[r²SCAN+rVV10] C-type (bixbyite) In₂O₃(111) without adsorbates, surface O atom (bonded to 2 In, and to N of the adsorbate; 0.1 Å below the adsorbate-free surface's top heavy atom) beside reacted NF3 (split into NO (with O from the slab, on O) and 3 × F (on In)), coverage 0.56 per nm² (remark: other products may be lower): minimum bond distance r_min(O–In) = 2.23 angstrom, longest O–In bond = 2.37 angstrom, length of the O-N bond to the adsorbed species = 1.43 angstrom